At the r2SCAN meta-GGA level, hexagonal Co<sub>2</sub>Si (No. 189) shows a density of states within about 0.2 eV of the Fermi level of 0.869 states/eV per atom, a spin polarisation near the Fermi level of -66.86 % and a largest spin moment on one atom of 1.255 μB.
At the GGA-PBEsol level, orthorhombic Cu<sub>2</sub>NbRh<sub>2</sub>W (No. 44) shows a density of states within about 0.2 eV of the Fermi level of 0.997 states/eV per atom.
At the r2SCAN meta-GGA level, RuCrP2 (Pmc21) shows a density of states within about 0.2 eV of the Fermi level of 0.701 states/eV per atom.
At the r2SCAN+D3(BJ) level, sudovikovite (PtSe<sub>2</sub>) (under +3.6% shear between [1-100] and [11-20]) shows a density of states within about 0.2 eV of the Fermi level of 0.160 states/eV per atom, a mean Fermi velocity of 3.506 10⁵ m/s, an energy relative to the unstrained cell of 5.352 meV/atom and a shear stress of 2.263 GPa.
According to WC, cubic CaF<sub>6</sub>Mo (No. 225) has a density of states within about 0.2 eV of the Fermi level of 0.932 states/eV per atom, a spin polarisation near the Fermi level of 100 % and a largest spin moment on one atom of 1.321 μB.
At the GGA-PBEsol level, tetragonal Co<sub>2</sub>CuMo (No. 139) shows a density of states within about 0.2 eV of the Fermi level of 0.633 states/eV per atom, a mean Fermi velocity of 3.524 10⁵ m/s, a shear modulus (Hill average) of 110.7 GPa, a Young's modulus (Hill average) of 291.2 GPa, an elastic constant C11 of 346.3 GPa and an elastic constant C12 of 215.9 GPa.
According to r2SCAN meta-GGA, orthorhombic AlO<sub>4</sub>W (No. 65) (-0.75% strain applied along the [010] axis) has a density of states within about 0.2 eV of the Fermi level of 0.158 states/eV per atom, an energy relative to the unstrained cell of 0.681 meV/atom and a uniaxial stress, positive in tension of -2.987 GPa.
According to HSE06 hybrid DFT, Sc3SnO (Pm-3m) has a density of states within about 0.2 eV of the Fermi level of 0.852 states/eV per atom.
According to GGA-PBEsol, orthorhombic CrN<sub>2</sub>W (No. 25) (+0.8% biaxial strain parallel to (001)) has a density of states within about 0.2 eV of the Fermi level of 0.624 states/eV per atom, a mean Fermi velocity of 3.416 10⁵ m/s, an energy relative to the unstrained cell of 2.944 meV/atom and a mean in-plane stress, positive in tension of 6.856 GPa.
According to OFR2, tetragonal CuPd<sub>2</sub>Sn (No. 123) has a density of states within about 0.2 eV of the Fermi level of 0.380 states/eV per atom and a mean Fermi velocity of 7.011 10⁵ m/s.
At the r2SCAN meta-GGA level, Nb2V3Mo (R-3m) (-2% biaxial strain in the (0001) plane) (remark: doubtful: the average over energy may be far from the value at the Fermi level itself, and can even change the other way) shows a density of states within about 0.2 eV of the Fermi level of 0.654 states/eV per atom.
At the GGA-PBEsol level, trigonal Mo<sub>3</sub>Nb<sub>4</sub>W<sub>2</sub> (No. 164) (+1% biaxial strain in (0001), no Poisson relaxation) (remark: doubtful) shows a density of states within about 0.2 eV of the Fermi level of 0.571 states/eV per atom.